First-principles data

r2SCAN+SOC gives NbTa2Ge2Si4 (C222, orthorhombic) a heat of formation of -0.39 eV/atom. optB86b-vdW gives BaSrPdAl (R3m) a heat of formation of -0.46 eV/atom.